{"compound": "Ba1 I3 Rb1", "space_group": "Cmcm", "method": "r²SCAN", "ΔHf [eV per atom]": -1.93}
{"compound": "radium dibromide", "space_group": "Pnma", "method": "r²SCAN+rVV10", "ΔHf [eV per atom]": -2.51}
{"compound": "K2Ag", "space_group": "P6/mmm", "method": "r²SCAN", "ΔHf [eV per atom]": 0.22}
{"compound": "HgNiF5", "space_group": "Immm", "method": "r²SCAN+U", "ΔHf [eV per atom]": -1.72}
{"compound": "H7 La1 Ni2", "space_group": "Amm2", "method": "PBEsol", "ΔHf [eV per atom]": -0.39}
{"compound": "Ni1 O5 Si1 Sr2", "space_group": "P4/mmm", "method": "r²SCAN", "ΔHf [eV per atom]": -2.55}
{"compound": "Ba4 O10 Zr3", "space_group": "I4/mmm", "system": "spin-restricted", "method": "PBE", "ΔHf [eV per atom]": -3.20}
{"compound": "CsZnAlF6", "space_group": "Imma", "method": "r²SCAN", "ΔHf [eV per atom]": -3.34}